Calculated properties

## V_O–N complex near the o-Hf0.5Zr0.5O2(100)/a-Al2O3 interface, 0.0 Å from interface 1 on the amorphous Al2O3 side
HSE06 results
remark: one site in one model
net spin magnetic moment in charge state +4: 1 μ_B
d_min of the N atom (bond to O, q = +4): 1.327 Å
net atomic charge on the N atom from IAO population analysis, charge state +4: 0.10 e
Hirshfeld spin on the main spin-bearing atom, N, q = +4: 0.51 μ_B

## nitrogen vacancy near the interface of (0001)-oriented GaN with Al2SiO5, 3.5 Å inside GaN from its N-polar (000-1) interface with Al2SiO5 (interface 2), bonded to 4 Ga
HSE06 results
remark: one site in one model
net spin magnetic moment in charge state 0: 1 μ_B
shortest Ga···Ga separation across the vacancy, charge state 0: 2.93 Å
Hirshfeld spin on the main spin-bearing atom, Ga, q = 0: 0.16 μ_B

## O_N at an interfacial N dangling bond with Si2Ga back-bonds in Si3N4 on the polar faces of GaN, a-Si3N4/GaN(0001) Ga-face, interface 1, 1.1 Å into the a-Si3N4
HSE06 results
remark: one site in one model
net spin magnetic moment in charge state 0: 0.00 μ_B
d_min of the O atom (bond to Si, q = 0): 1.758 Å
net atomic charge on the O atom from IAO population analysis, charge state 0: -0.82 e

## one H atom on free-standing monolayer h-BN with a six-atom hole (one ring) whose 6 rim atoms each carry one H, in the landing configuration
HSE06-D3(BJ) on r2SCAN+rVV10 geometries results
net spin magnetic moment μ_s: 1 μ_B
computed Γ-point energy gap E_g in a supercell with 72 sheet atoms: 1.84 eV

## V_Ga near the Al2O3/In0.5Ga0.5As(001) interface with As termination, 2.4 Å deep in In0.5Ga0.5As, measured from interface 1 (upper As-terminated (001) face of In0.5Ga0.5As against Al2O3), 4 As neighbours
HSE06 results
remark: one site in one model
net spin magnetic moment in charge state -1: 0.00 μ_B
shortest As···As separation across the vacancy, charge state -1: 2.48 Å

## vacancy on an O site near the interface of SiO2 with polar-face 4H-SiC (structure model 3), 1.1 Å into a-SiO2 from interface 1 (a-SiO2 on Si-face (0001) 4H-SiC), 2 Si neighbors
HSE06 results
remark: one site in one model
net spin magnetic moment in charge state +2: 0.00 μ_B
shortest Si···Si separation across the vacancy, charge state +2: 4.37 Å

## one H atom on free-standing graphene with a divacancy, at the transition state for passing through
rev-vdW-DF2 on r2SCAN+rVV10 geometries results
remark: the spin state depends on the k-mesh
net spin magnetic moment μ_s: 0.00 μ_B

## V_O near the a-HfO2/a-Al2O3 interface, a-HfO2 side, 0.9 Å from interface 1, local coordination 1 Al + 2 Hf
HSE06 results
remark: one site in one model
net spin magnetic moment in charge state 0: 0.00 μ_B
shortest distance between neighbouring atoms across the vacancy, Al-Hf, charge state 0: 3.13 Å

## near-interface C_O plus H in an a-HfO2/a-InGaZnO4 stack, 0.9 Å from interface 1 on the amorphous InGaZnO4 side
HSE06 results
remark: one site in one model
net spin magnetic moment in charge state +3: 0.00 μ_B

## interstitial H near the interface of HfO2 on Si(001), 0.7 Å into the amorphous HfO2 from interface 1, the upper (001) face of Si against HfO2, bonded to 1 O at charge +1, bonded to 1 Hf + 1 Si at charge -1
HSE06 results
remark: one site in one model; its depth differs with its charge
net spin magnetic moment in charge state +1: 0.00 μ_B
d_min of the H atom (bond to O, q = +1): 0.965 Å
net atomic charge on the H atom from IAO population analysis, charge state +1: 0.38 e

## Ge on Si's site near the interface of SiO2 on Si(001) (model 3), distance to interface 2 = 1.6 Å, in a-SiO2, O coordination number 4
HSE06 results
remark: one site in one model
net spin magnetic moment in charge state 0: 0.00 μ_B
d_min of the Ge atom (bond to O, q = 0): 1.717 Å
net atomic charge on the Ge atom from IAO population analysis, charge state 0: 1.71 e

## interstitial O near the interfaces of the ZrO2/SiO2 stack on Si(001), 1.5 Å into the amorphous SiO2 from interface 3, the second interface of SiO2 with ZrO2, bonded to 1 O + 1 Si at charge 0, bonded to 2 Si at charge -2
HSE06 results
remark: one site in one model
net spin magnetic moment in charge state -2: 0.00 μ_B
d_min of the O atom (bond to Si, q = -2): 1.604 Å
net atomic charge on the O atom from IAO population analysis, charge state -2: -0.91 e

## near-interface H interstitial at Al2O3 on Al0.25Ga0.75N(0001), interface 2: amorphous Al2O3 on the (000-1) N-terminated face of Al0.25Ga0.75N, site 2.1 Å into the Al2O3, bonded to 1 O at q = +1, to 2 Al at q = -1
HSE06 results
remark: one site in one model
net spin magnetic moment in charge state 0: 1 μ_B
net atomic charge on the H atom from IAO population analysis, charge state 0: 0.05 e
Hirshfeld spin on the main spin-bearing atom, H, q = 0: 0.49 μ_B

## N_O point defect close to the interface of amorphous Al2O3 on amorphous InGaZn4O7, 1.0 Å deep in the a-InGaZn4O7 layer measured from interface 1, bonded to 1 Al, 2 Ga and 1 Zn
HSE06 results
remark: one site in one model
net spin magnetic moment in charge state 0: 1 μ_B
d_min of the N atom (bond to Al, q = 0): 1.932 Å
net atomic charge on the N atom from IAO population analysis, charge state 0: -0.74 e
Hirshfeld spin on the main spin-bearing atom, N, q = 0: 0.65 μ_B

## one Br atom on free-standing monolayer h-BN with a four-atom hole (one N and its three neighbours), where it lands
RPBE-D3(0) on r2SCAN+rVV10 geometries results
remark: bonds of the sheet break open
net spin magnetic moment μ_s: 1 μ_B
magnitude of the strongest oppositely oriented atomic moment, PAW-sphere integration: 0.45 μ_B
largest absolute atomic moment inside the PAW augmentation sphere: 0.46 μ_B

## O vacancy near the a-Al2O3/ZnO(11-20) interface, 2.3-Å depth into ZnO relative to interface 1, bonded to 4 Zn atoms
HSE06 results
remark: one site in one model
net spin magnetic moment in charge state +2: 0.00 μ_B
shortest Zn···Zn separation across the vacancy, charge state +2: 3.72 Å